{"compound": "α-Ti", "space_group": "P63/mmc", "system": "Sr substituting for Ti, 3.12% Sr", "method": "optPBE-vdW", "D(E) averaged from about 0.4 eV below to about 0.4 eV above EF [states/eV per atom]": 1.346}
{"compound": "CrTi₃C₄", "space_group": "R3̄m, rhombohedral", "system": "neutral C vacancy (next to 6 Ti), 32-atom host supercell", "method": "HSE06 hybrid DFT", "D(E) averaged from about 0.4 eV below to about 0.4 eV above EF [states/eV per atom]": 0.218, "spin polarization P close to the Fermi level [%]": 33.79, "M_tot per cell [Bohr magnetons]": 8.144, "maximum local spin moment [Bohr magnetons]": 2.218}
{"compound": "InLa₄Te₃", "space_group": "I4/mmm, tetragonal", "system": "In-site Zn, 1 out of 4", "method": "HSE06 hybrid DFT", "D(E) averaged from about 0.4 eV below to about 0.4 eV above EF [states/eV per atom]": 0.379}
{"compound": "Al₂CuY", "space_group": "C2/m, monoclinic", "method": "HSE06 hybrid DFT", "D(E) averaged from about 0.4 eV below to about 0.4 eV above EF [states/eV per atom]": 0.418}
{"compound": "SnLa₄SbSe₂", "space_group": "P2/m, monoclinic", "method": "DFT-LDA", "remark": "doubtful", "D(E) averaged from about 0.4 eV below to about 0.4 eV above EF [states/eV per atom]": 0.332}
{"compound": "Heusler Ni₂LiGe", "space_group": "Fm3̄m, cubic", "system": "Ni-site Au, 1 out of 16", "method": "r2SCAN meta-GGA", "D(E) averaged from about 0.4 eV below to about 0.4 eV above EF [states/eV per atom]": 0.574}
{"compound": "NiV₃", "space_group": "Pm3̄n, cubic", "system": "vanadium-site Bi, 1 out of 24", "method": "r2SCAN+SOC", "D(E) averaged from about 0.4 eV below to about 0.4 eV above EF [states/eV per atom]": 1.179}
{"compound": "Al₃Pt₄MgCa₂", "space_group": "P4̄m2, tetragonal", "method": "HSE06 hybrid DFT", "D(E) averaged from about 0.4 eV below to about 0.4 eV above EF [states/eV per atom]": 0.334}
{"compound": "Y₃Ca₂S₆", "space_group": "C2/m, monoclinic", "method": "SG4", "remark": "doubtful", "D(E) averaged from about 0.4 eV below to about 0.4 eV above EF [states/eV per atom]": 0.241}
{"compound": "Rh3Co4", "space_group": "I4/mmm", "method": "BEEF-vdW", "D(E) averaged from about 0.4 eV below to about 0.4 eV above EF [states/eV per atom]": 1.352, "spin polarization P close to the Fermi level [%]": -23.91, "maximum local spin moment [Bohr magnetons]": 1.749}
{"compound": "La3Pd4", "space_group": "R-3", "system": "neutral O interstitial, 28-atom cell", "method": "HISS", "D(E) averaged from about 0.4 eV below to about 0.4 eV above EF [states/eV per atom]": 0.426}
{"compound": "InNi₃", "space_group": "Pm3̄m, cubic", "method": "HSE06 hybrid DFT", "D(E) averaged from about 0.4 eV below to about 0.4 eV above EF [states/eV per atom]": 0.316, "spin polarization P close to the Fermi level [%]": -14.07, "maximum local spin moment [Bohr magnetons]": 0.563}
{"compound": "Zr₂Hf₂S₇Te", "space_group": "Pm, monoclinic", "method": "HSE06+D3(BJ)", "D(E) averaged from about 0.4 eV below to about 0.4 eV above EF [states/eV per atom]": 0.073}
{"compound": "In2AlF6", "space_group": "C2/m", "method": "HSE06 hybrid DFT", "D(E) averaged from about 0.4 eV below to about 0.4 eV above EF [states/eV per atom]": 0.047}
{"compound": "ZnB₂CrO₆", "space_group": "R3̄, rhombohedral", "system": "neutral O interstitial, 40-atom host supercell", "method": "r2SCAN meta-GGA", "remark": "doubtful: the average over energy may be far from the value at the Fermi level itself, and can even change the other way", "D(E) averaged from about 0.4 eV below to about 0.4 eV above EF [states/eV per atom]": 0.188, "spin polarization P close to the Fermi level [%]": 96.05}
{"compound": "In₃Pd₃Mg", "space_group": "R3̄m, rhombohedral", "system": "In-site Ag, 1 out of 12", "method": "TM", "D(E) averaged from about 0.4 eV below to about 0.4 eV above EF [states/eV per atom]": 0.393}